{"compound": "surface-bound Si(CH3)(OC(CH3)(CHC(CH3)(O))) on Ru(0001)", "method": "rev-vdW-DF2", "d(Si_ads–Ru_surf), shortest [Å]": 2.36, "d(O_ads–Ru_surf), shortest [Å]": 2.05, "d(C_ads–Ru_surf), shortest [Å]": 2.20, "carbon–silicon bond length in the adsorbate [Å]": 1.88, "silicon–oxygen bond length in the adsorbate [Å]": 1.77, "longest intra-adsorbate O-C bond length [Å]": 1.47}